crystal & space group & system & functional & remark & result \\
\hline
Ge(110), with one H on each top Ge atom & - & etch step (*Ge)(*GeH)2GeF + F2(g) → (*GeH)2GeF2 + *GeF (F2 breaking the Ge-Ge back bond), 1.36 nm² cell & r2SCAN+rVV10 & - & ZPE(product) − ZPE(separated reactants) 0.05 eV \\
hexagonal vanadium aluminum carbide (V2AlC) & P6_3/mmc & MAX structure, stretched along [10-10] with every other stress component held at zero & DFT (r2SCAN) & - & relative change in volume ΔV/V0 under 30% tensile strain 15.7 %; relative change in volume ΔV/V0 under 32.5% tensile strain 16.5 % \\
gaseous RuF3(NH2) & - & name: amidotrifluororuthenium & G0W0@ωB97X-D3(BJ)//ωB97X-D3(BJ) & not checked against measurements; a ground state's spin is unsure & binding energy of the occupied level numbered 19 from the HOMO, degenerate sets counted once 17.0 eV; binding energy of the occupied level numbered 20 from the HOMO, degenerate sets counted once 17.0 eV; binding energy of the occupied level numbered 21 from the HOMO, degenerate sets counted once 17.7 eV; binding energy of the occupied level numbered 22 from the HOMO, degenerate sets counted once 18.3 eV; binding energy of the occupied level numbered 23 from the HOMO, degenerate sets counted once 18.8 eV; binding energy of the occupied level numbered 24 from the HOMO, degenerate sets counted once 27.5 eV \\
initially bare β-Si3N4(10-10), then modified (2 N replaced by 3 O: 3.0 per nm²) & - & recoil ejection of Si from the surface, kick along the outward normal to the Si atom, which has 2 Si-N and 2 Si-O bonds to the surface and lies 0.88 Å below the highest atom, 1.32 nm² cell at 0 K, one trajectory after a recoil of 21.42 eV & r2SCAN molecular dynamics & - & max. Si restoring force 9.72 eV/Å; Si height change z − z0 at the peak restoring force 0.63 Å; trajectory angle to the surface normal upon detachment of the silicon 40 °; lateral KE of the ejected Si as it comes clear 0.70 eV; slab kinetic energy as the Si atom clears the surface 2.61 eV; largest substrate-atom displacement u_max at the instant the emitted Si gets clear 1.83 Å \\
cubic indium phosphide (InP) & F-43m & Ni_In at the P core of the 90° Shockley partial dislocation, Burgers vector 1/6⟨112⟩, line along ⟨110⟩, glide plane (111), core structure: glide set, with the double-period reconstruction, one defect per 16.7 Å of line & DFT (r2SCAN) & not checked against measurements & Fermi level above the bulk VBM at which the defect in the bulk changes between charge states 0 and -1 0.40 eV \\
gaseous SrH & - & name: strontium monohydride & binary-encounter-Bethe (BEB) theory on G0W0 levels//ωB97X-D3(BJ) & not checked against measurements & total electron impact ionisation cross-section at 50 eV 7.03 Å²; total electron impact ionisation cross-section at 70 eV 6.16 Å²; total electron impact ionisation cross-section at 100 eV 5.13 Å²; total electron impact ionisation cross-section at 200 eV 3.31 Å²; total electron impact ionisation cross-section at 500 eV 1.67 Å²; total electron impact ionisation cross-section at 1000 eV 0.949 Å² \\
aqueous cleavage of the Si-Sb bond of SiF3-SbH2 (a cluster model of antimony-doped silicon) by F⁻ & - & microsolvated by 3 extra waters, 1 mol/L etchant, associative route & DLPNO-CCSD(T)/CBS//B3LYP-D4 plus ωB97M-V/SMD solvation & this method missed its lab check; the change with temperature is unreliable; rough, as its top isn't a saddle & log10(k_Eyring/s⁻¹) per bond at 80 °C with 1 mol/L etchant 5.9 \\
gas-phase oxygen transfer Ir(hfac)(CO) + N2O → IrO(hfac)(CO) + N2 & - & hfac: hexafluoroacetylacetonate & transition-state theory with Eckart tunneling on r2SCAN-D4//ωB97X-D3(BJ) & the same calculation in ωB97M-V missed its lab check on rates; needs a change of spin, so may be far slower; overstated, as the saddle lies below the reactants; strong spin-orbit coupling is left out; a far lower saddle may exist & log10 k (k in cm³ molecule⁻¹ s⁻¹, 100 °C, singlet path, high-pressure limit) -10.3; log10 k (k in cm³ molecule⁻¹ s⁻¹, 200 °C, singlet path, high-pressure limit) -10.9; log10 k (k in cm³ molecule⁻¹ s⁻¹, 300 °C, singlet path, high-pressure limit) -11.3; log10 k (k in cm³ molecule⁻¹ s⁻¹, 400 °C, singlet path, high-pressure limit) -11.5 \\